Q: What does r2SCAN meta-GGA give for a neutral Ba monovacancy (next to 8 Au and 4 Ge) in Ba2Au3Ge (space group Pmm2) (24 atoms/cell)?
A: The density of states within about 0.4 eV of the Fermi energy is 0.433 states/eV per atom.

Task: estimate the DFT (PBEsol) result for MgIn2Bi (space group P4/mmm) (remark: doubtful).
Answer: density of states within about 0.4 eV of the Fermi energy 0.449 states/eV per atom